First-principles data

* a-InGaZnO (In:Ga:Zn = 1:4:1), O atom (bonded to 2 In and 1 Ga; 3.01 Å from the defect) at an O vacancy holding one H (charge +1; as H on metal; the missing O was bonded to 1 In and 2 Ga; nearest metals Zn at 2.0 Å, In at 2.3 Å, Ga at 2.7 Å, Ga at 3.1 Å and Ga at 3.4 Å): LAK on r2SCAN geometries (remark: such values missed their lab check; a learned potential made the glass; includes a lasting rearrangement of the glass) C_Q (e²qQ/h) of ¹⁷O 5.10 MHz
* amorphous In-Ga-Zn oxide (In:Ga:Zn = 1:2:1), O atom (bonded to 1 In and 2 Ga; 3.94 Å from the defect) at an O vacancy holding two H (charge 0; as two H on metals; the missing O was bonded to 1 In, 2 Ga and 1 Zn; nearest metals Zn at 1.9 Å, Ga at 2.0 Å, In at 2.2 Å, Ga at 3.0 Å and Ga at 3.2 Å): r2SCAN (remark: such values missed their lab check; a learned potential made the glass; includes a lasting rearrangement of the glass) C_Q (e²qQ/h) of ¹⁷O 5.36 MHz, η_Q 0.69
* amorphous InGaZnO4, O atom (bonded to 1 In, 1 Ga and 2 Zn; 3.80 Å from the defect) at interstitial H (charge -1; as a hydroxyl; nearest metals Ga at 2.3 Å, Ga at 2.4 Å, Zn at 2.4 Å, In at 2.6 Å and Zn at 2.7 Å): HSE06 on r2SCAN geometries (remark: such values missed their lab check; a learned potential made the glass; it may ionize in a larger cell; metals trap two of the electrons, and in HSE06 such forms are almost never as stable as charge +1; includes a lasting rearrangement of the glass; the sign means little, as η is near 1) C_Q (e²qQ/h) of ¹⁷O 2.37 MHz
* a-InGaZnO (In:Ga:Zn = 5:1:3), O atom (bonded to 3 In and 1 Zn at 1.99 to 2.31 Å), defect-free, quenched sample 2: HSE06 on r2SCAN geometries (remark: such values missed their lab check; a learned potential made the glass) C_Q (e²qQ/h) of ¹⁷O 1.98 MHz
* a-InZnO (In:Zn = 1:1), O atom (bonded to 2 In and 2 Zn; 2.87 Å from the defect) at an O vacancy holding one H (charge -1; as H on metal; the missing O was bonded to 1 In and 3 Zn; nearest metals Zn at 1.8 Å, Zn at 2.1 Å, In at 2.2 Å, Zn at 2.4 Å and Zn at 3.3 Å): HSE06 on r2SCAN geometries (remark: such values missed their lab check; a learned potential made the glass; it may ionize in a larger cell; metals trap two of the electrons, and in HSE06 such forms are almost never as stable as charge +1) C_Q (e²qQ/h) of ¹⁷O 4.56 MHz
* a-InGaZnO (In:Ga:Zn = 1:1:4), O atom (bonded to 1 In and 3 Zn; 3.82 Å from the defect) at interstitial H (charge +1; as a hydroxyl; nearest metals Zn at 2.3 Å, Zn at 2.5 Å, Zn at 2.5 Å, In at 2.6 Å and Ga at 2.7 Å): r2SCAN (remark: such values missed their lab check; a learned potential made the glass) C_Q (e²qQ/h) of ¹⁷O 2.63 MHz, η_Q 0.74
* a-InGaZnO (In:Ga:Zn = 1:1:2), O atom (neighbours Zn at 1.96 Å (which has 4 O), In at 2.05 Å (4 O), In at 2.14 Å (5 O); 2.45 Å from the defect) at an O vacancy (charge +2; the missing O was bonded to 2 In and 1 Ga; nearest metals In at 2.2 Å, Ga at 2.5 Å, In at 2.5 Å, Zn at 3.4 Å and In at 3.9 Å): LAK on r2SCAN geometries (remark: such values missed their lab check; a learned potential made the glass; includes a lasting rearrangement of the glass) C_Q (e²qQ/h) of ¹⁷O 4.71 MHz, η_Q 0.64
* amorphous In-Ga-Zn oxide (In:Ga:Zn = 2:1:2), O atom (bonded to 3 In; 3.22 Å from the defect) at interstitial H (charge +1; as a hydroxyl; nearest metals Ga at 2.3 Å, Ga at 2.3 Å, Zn at 2.7 Å, In at 2.8 Å and Zn at 3.0 Å): r2SCAN (remark: such values missed their lab check; a learned potential made the glass; the sign means little, as η is near 1) C_Q (e²qQ/h) of ¹⁷O 4.05 MHz, η_Q 0.93
* a-InGaO (In:Ga = 1:5), O atom (bonded to 1 In and 2 Ga; 3.90 Å from the defect) at interstitial H (charge -1; as a hydroxyl; nearest metals Ga at 2.5 Å, In at 2.6 Å, Ga at 2.7 Å, Ga at 3.0 Å and Ga at 3.1 Å): LAK on r2SCAN geometries (remark: such values missed their lab check; a learned potential made the glass; metals trap two of the electrons, and in HSE06 such forms are almost never as stable as charge +1) C_Q (e²qQ/h) of ¹⁷O 5.03 MHz
* a-InGaZnO (In:Ga:Zn = 2:1:1), O atom (bonded to 1 In, 1 Ga and 1 Zn; 2.94 Å from the defect) at an O vacancy (charge 0; the missing O was bonded to 2 In and 2 Zn; nearest metals Zn at 1.6 Å, In at 1.9 Å, In at 2.2 Å, Zn at 2.4 Å and In at 3.5 Å): r2SCAN (remark: such values missed their lab check; a learned potential made the glass) C_Q (e²qQ/h) of ¹⁷O 4.84 MHz, η_Q 0.39
* a-InGaO (In:Ga = 1:1), O atom (bonded to 1 In and 2 Ga at 1.83 to 2.11 Å), defect-free, quenched sample 4: r2SCAN (remark: such values missed their lab check; a learned potential made the glass) C_Q (e²qQ/h) of ¹⁷O 2.87 MHz, η_Q 0.58
* a-InZnO (In:Zn = 2:1), O atom (bonded to 3 In and 1 Zn; 3.49 Å from the defect) at interstitial H (charge -1; as H on metal; nearest metals Zn at 1.7 Å, In at 1.8 Å, Zn at 3.0 Å, In at 3.2 Å and In at 3.3 Å): LAK on r2SCAN geometries (remark: such values missed their lab check; a learned potential made the glass; usually not the lowest form at this charge) C_Q (e²qQ/h) of ¹⁷O -1.78 MHz
* a-InGaZnO (In:Ga:Zn = 1:3:6), O atom (bonded to 2 Ga and 1 Zn; 3.94 Å from the defect) at an O vacancy holding two H (charge 0; as two H on metals; the missing O was bonded to 1 In, 1 Ga and 1 Zn; nearest metals Ga at 2.2 Å, Zn at 2.2 Å, In at 2.3 Å, Zn at 3.3 Å and Zn at 3.5 Å): LAK on r2SCAN geometries (remark: such values missed their lab check; a learned potential made the glass) C_Q (e²qQ/h) of ¹⁷O 5.31 MHz
* a-InGaZnO (In:Ga:Zn = 1:3:2), O atom (bonded to 2 Ga and 1 Zn at 1.84 to 2.00 Å), defect-free, quenched sample 3: HSE06 on r2SCAN geometries (remark: such values missed their lab check; a learned potential made the glass) C_Q (e²qQ/h) of ¹⁷O 4.75 MHz
* a-InGaZnO (In:Ga:Zn = 3:1:2), O atom (bonded to 2 In, 1 Ga and 1 Zn; 2.27 Å from the defect) at interstitial H (charge +1; as a hydroxyl; nearest metals Zn at 2.5 Å, Ga at 2.5 Å, In at 2.6 Å, In at 2.8 Å and In at 2.9 Å): LAK on r2SCAN geometries (remark: such values missed their lab check; a learned potential made the glass) C_Q (e²qQ/h) of ¹⁷O 4.05 MHz
* a-GaZnO (Ga:Zn = 1:5), O atom (bonded to 1 Ga and 2 Zn; 3.56 Å from the defect) at interstitial H (charge +1; as a hydroxyl; nearest metals Zn at 2.4 Å, Zn at 2.6 Å, Zn at 2.6 Å, Zn at 3.0 Å and Ga at 3.0 Å): r2SCAN (remark: such values missed their lab check; a learned potential made the glass) C_Q (e²qQ/h) of ¹⁷O 5.10 MHz, η_Q 0.67